Task: estimate the HSE06 result for ordered SnSe0.375S0.625 (Cm, #8).
Answer: calculated bandgap 1.17 eV

Q: What does PBEsol give for the ordered Ga0.5Al0.5N(11-20) surface (P3m1, #156) (9.4 Å film)?
A: The calculated bandgap is 2.32 eV.